Calculated properties

PbZnSiS4 [R3m], biaxial ε∥ = -0.5%, (0001) plane; PBE+D3(BJ); a: 3.529 Å; lattice constant c: 42.88 Å; mass density: 4.621 g cm⁻³; average nearest-neighbor distance: 2.410 Å; d_min(Zn–first shell): 2.230 Å; distance from zinc to the furthest atom in its first coordination sphere: 2.459 Å
Sr2AlNbO6 [P4/mmm], biaxial ε∥ = +0.8%, (001) plane; GLLB-SC; calculated lowest direct band-gap energy E_dir: 2.670 eV
ordered W0.875Mo0.125 [C2/m], biaxial ε∥ = -1.2%, (001) plane; AM05; near-Fermi-level density of states (DOS, window half-width ≈ 0.2 eV): 0.482 states/eV per atom
PdCoGeSi [Pm]; DFT (PBEsol); mean bond length between the Co site and its 10 nearest neighbours: 2.533 Å